First-principles data

Na₅US₅ [C2/m]
functional: r²SCAN
electron DOS effective mass: 8.9 mₑ
electron effective density of states (Nc) at 300 K: 6.7e+20 per cm³
energy of the next same-spin conduction band above the lowest conduction band: 0.05 eV
m*_DOS,h: 27 mₑ
effective density of states in the valence band at 300 K: 3.5e+21 per cm³
energy separation to the next valence band of the same spin: 0.37 eV

β-FeMoO4 [C2/m]
functional: r2SCAN+U
electron DOS effective mass: 6.4 mₑ
electron effective density of states (Nc) at 300 K: 4e+20 per cm³
energy of the next same-spin conduction band above the lowest conduction band: 0.07 eV
hole effective mass: 8.9 mₑ
m*_DOS,h: 7.3 mₑ
effective density of states in the valence band at 300 K: 5e+20 per cm³

Na₂CoCl₂F₂ [C2/m]
functional: r2SCAN+U
electron DOS effective mass: 16 mₑ
electron effective density of states (Nc) at 300 K: 1.7e+21 per cm³
energy of the next same-spin conduction band above the lowest conduction band: 0.63 eV
exchange splitting between the conduction band minima of the two spin channels: 1.40 eV
hole effective mass: 11 mₑ
m*_DOS,h: 9.1 mₑ

SnGeO4 [I41md]
functional: r²SCAN
electron DOS effective mass: 0.24 mₑ
electron effective density of states (Nc) at 300 K: 2.9e+18 per cm³
gap to the next-higher conduction band: 3.44 eV
hole effective mass: 1.5 mₑ
m*_DOS,h: 1.5 mₑ
effective density of states in the valence band at 300 K: 4.5e+19 per cm³

CaCl₂·H₂O [Pnma]
functional: r2SCAN+rVV10
electron DOS effective mass: 0.94 mₑ
electron effective density of states (Nc) at 300 K: 2.3e+19 per cm³
gap to the next-higher conduction band: 0.20 eV
hole effective mass: 2.1 mₑ
m*_DOS,h: 2.7 mₑ
effective density of states in the valence band at 300 K: 1.1e+20 per cm³

Sr₂PuNbO₆ [C2/m]
functional: r²SCAN
electron DOS effective mass: 0.78 mₑ
electron effective density of states (Nc) at 300 K: 1.7e+19 per cm³
energy of the next same-spin conduction band above the lowest conduction band: 0.23 eV
exchange splitting between the conduction band minima of the two spin channels: 0.33 eV
hole effective mass: 9.1 mₑ
m*_DOS,h: 7.0 mₑ

C₁₇H₁₉NO₃ [P2₁]
functional: r2SCAN+rVV10
electron DOS effective mass: 16 mₑ
electron effective density of states (Nc) at 300 K: 1.6e+21 per cm³
gap to the next-higher conduction band: 0.00 eV
hole effective mass: 18 mₑ
m*_DOS,h: 16 mₑ
effective density of states in the valence band at 300 K: 1.6e+21 per cm³

La₂MgHfO₆ [R3̄]
functional: r²SCAN
electron DOS effective mass: 7.5 mₑ
electron effective density of states (Nc) at 300 K: 5.1e+20 per cm³
gap to the next-higher conduction band: 0.09 eV
hole effective mass: 1.5 mₑ
m*_DOS,h: 1.7 mₑ
effective density of states in the valence band at 300 K: 5.6e+19 per cm³

Na3Pa3UN8 [R-3m]
functional: r²SCAN
electron DOS effective mass: 8.9 mₑ
electron effective density of states (Nc) at 300 K: 6.7e+20 per cm³
gap to the next-higher conduction band: 0.31 eV
hole effective mass: 1.4 mₑ
m*_DOS,h: 2.8 mₑ
effective density of states in the valence band at 300 K: 1.2e+20 per cm³

K₂Ce₂SnSe₆ [C2/m]
functional: r2SCAN+rVV10
electron DOS effective mass: 28 mₑ
electron effective density of states (Nc) at 300 K: 3.7e+21 per cm³
gap to the next-higher conduction band: 0.00 eV
hole effective mass: 5.5 mₑ
m*_DOS,h: 8.2 mₑ
effective density of states in the valence band at 300 K: 5.9e+20 per cm³

Bi₄HgS₇ [Cm]
functional: r2SCAN+rVV10
electron DOS effective mass: 0.46 mₑ
electron effective density of states (Nc) at 300 K: 7.8e+18 per cm³
gap to the next-higher conduction band: 0.39 eV
hole effective mass: 0.58 mₑ
m*_DOS,h: 0.87 mₑ
effective density of states in the valence band at 300 K: 2.1e+19 per cm³

C₁₄H₁₅N₅O [P1̄]
functional: r2SCAN+rVV10
electron DOS effective mass: 11 mₑ
electron effective density of states (Nc) at 300 K: 9.4e+20 per cm³
gap to the next-higher conduction band: 0.07 eV
hole effective mass: 1.8 mₑ
m*_DOS,h: 4.0 mₑ
effective density of states in the valence band at 300 K: 2e+20 per cm³

K₆Po₂Se [Immm]
functional: r2SCAN+rVV10
electron DOS effective mass: 0.28 mₑ
electron effective density of states (Nc) at 300 K: 3.8e+18 per cm³
gap to the next-higher conduction band: 1.30 eV
hole effective mass: 7.5 mₑ
m*_DOS,h: 13 mₑ
effective density of states in the valence band at 300 K: 1.2e+21 per cm³

Sr₄RhTaO₈ [Cmmm]
functional: r²SCAN
electron DOS effective mass: 1.6 mₑ
electron effective density of states (Nc) at 300 K: 5e+19 per cm³
gap to the next-higher conduction band: 0.60 eV
hole effective mass: 2.0 mₑ
m*_DOS,h: 4.4 mₑ
effective density of states in the valence band at 300 K: 2.3e+20 per cm³

K₂NaCrH₆ [Fm3̄m]
functional: r²SCAN
electron DOS effective mass: 0.86 mₑ
electron effective density of states (Nc) at 300 K: 2e+19 per cm³
energy of the next same-spin conduction band above the lowest conduction band: 0.41 eV
m*_DOS,h: 49 mₑ
effective density of states in the valence band at 300 K: 8.6e+21 per cm³
energy separation to the next valence band of the same spin: 0.00 eV

C7H7ClCuNO2 [P21/c]
functional: r2SCAN+rVV10
electron DOS effective mass: 8.6 mₑ
electron effective density of states (Nc) at 300 K: 6.4e+20 per cm³
gap to the next-higher conduction band: 0.00 eV
hole effective mass: 45 mₑ
m*_DOS,h: 15 mₑ
effective density of states in the valence band at 300 K: 1.4e+21 per cm³

BiAlSCl4 [I-4]
functional: r2SCAN+rVV10
electron DOS effective mass: 8.2 mₑ
electron effective density of states (Nc) at 300 K: 5.9e+20 per cm³
gap to the next-higher conduction band: 0.02 eV
hole effective mass: 28 mₑ
m*_DOS,h: 16 mₑ
effective density of states in the valence band at 300 K: 1.6e+21 per cm³

Li₂Pb₃Se₄ [C2/m]
functional: r2SCAN+rVV10
electron DOS effective mass: 0.41 mₑ
electron effective density of states (Nc) at 300 K: 6.7e+18 per cm³
gap to the next-higher conduction band: 0.20 eV
hole effective mass: 0.36 mₑ
m*_DOS,h: 0.64 mₑ
effective density of states in the valence band at 300 K: 1.3e+19 per cm³

AgAsSe₂ [P3m1]
functional: r2SCAN+rVV10
electron DOS effective mass: 0.31 mₑ
electron effective density of states (Nc) at 300 K: 4.3e+18 per cm³
gap to the next-higher conduction band: 1.04 eV
hole effective mass: 0.12 mₑ
m*_DOS,h: 0.37 mₑ
effective density of states in the valence band at 300 K: 5.5e+18 per cm³

NaLi₂VBr₆ [R3]
functional: r2SCAN+U+rVV10
electron DOS effective mass: 2.4 mₑ
electron effective density of states (Nc) at 300 K: 9.4e+19 per cm³
energy of the next same-spin conduction band above the lowest conduction band: 1.40 eV
exchange splitting between the conduction band minima of the two spin channels: 1.30 eV
hole effective mass: 4.1 mₑ
m*_DOS,h: 6.3 mₑ

Rb₂PaI₄Br₂ [C2/m]
functional: r2SCAN+rVV10
electron DOS effective mass: 13 mₑ
electron effective density of states (Nc) at 300 K: 1.2e+21 per cm³
energy of the next same-spin conduction band above the lowest conduction band: 0.01 eV
m*_DOS,h: 21 mₑ
effective density of states in the valence band at 300 K: 2.5e+21 per cm³
energy separation to the next valence band of the same spin: 1.59 eV

Ba₃Ag₂S₄ [C2/m]
functional: r2SCAN+rVV10
electron DOS effective mass: 0.38 mₑ
electron effective density of states (Nc) at 300 K: 5.8e+18 per cm³
gap to the next-higher conduction band: 0.54 eV
hole effective mass: 1.3 mₑ
m*_DOS,h: 2.5 mₑ
effective density of states in the valence band at 300 K: 9.8e+19 per cm³

Rb₂PbMgF₆ [Fm3̄m]
functional: r²SCAN
electron DOS effective mass: 6.1 mₑ
electron effective density of states (Nc) at 300 K: 3.8e+20 per cm³
gap to the next-higher conduction band: 0.39 eV
hole effective mass: 4.3 mₑ
m*_DOS,h: 14 mₑ
effective density of states in the valence band at 300 K: 1.3e+21 per cm³

BiMg₂HfO₆ [R3]
functional: r²SCAN
electron DOS effective mass: 0.43 mₑ
electron effective density of states (Nc) at 300 K: 7.1e+18 per cm³
energy of the next same-spin conduction band above the lowest conduction band: 4.32 eV
exchange splitting between the conduction band minima of the two spin channels: 4.02 eV
hole effective mass: 4.9 mₑ
m*_DOS,h: 10 mₑ